Calculated properties

Formula	Case	Theory	Remark	E_vac − E_VBM [eV]
Bi2S3	sheet, +1.5% uniaxial strain along a shortest lattice vector	HSE06@PBE	-	6.90
GeBi₂Te₄	isolated sheet	DFT-LDA	-	5.31
ordered ZrSnTe₀.₅S₁.₅Se₂	isolated sheet	rSCAN	doubtful	6.23
vanadium chromium chloride VCrCl₆	isolated sheet, -1% in-plane uniaxial strain perpendicular to the shortest lattice vector	DFT (PBE)	-	6.04
molybdenum(IV) selenide	isolated sheet	revPBE	-	5.36
gallium(II) telluride	isolated sheet, biaxial in-plane strain ε = -1%	DFT (PBEsol)	-	5.36
CoCl2	sheet, +1.2% biaxial strain in its plane	r2SCAN meta-GGA	-	6.99
tin platinum sulfide SnPt₂S₆	isolated sheet	DFT (PBEsol)	-	6.37
ordered AlTe₀.₂₅Se₀.₅S₀.₂₅	isolated sheet, εyy = +4%, other strain components zero, y in-plane and ⊥ shortest lattice vector	PBEsol+D3	doubtful	5.37
ordered In₀.₅Ga₀.₅Se	isolated sheet, +0.8% uniaxial strain along the shortest lattice vector	DFT (PBEsol)	doubtful	5.87
lead monoxide	isolated sheet, +1.5% in-plane uniaxial strain perpendicular to the shortest lattice vector	HSE06 hybrid DFT	-	5.15
tin diiodide	isolated sheet	DFT (PBE)	-	6.00
ordered W₀.₂₅Mo₀.₇₅S₀.₂₅Se₁.₇₅	isolated sheet, biaxial in-plane strain ε = -2%	HSE06@PBE	doubtful	5.49
Ge₂MoCrTe₆	isolated sheet, biaxial in-plane strain ε = -1%	DFT (PBE)	-	4.93
P2Se3	sheet, +1% uniaxial strain in its plane, at right angles to a shortest lattice vector	DFT (PBEsol)	doubtful: the k-points may have missed a band edge, or a crossing of bands	5.41
platinum zirconium titanium sulfide PtZrTiS₆	isolated sheet	DFT-LDA	-	6.32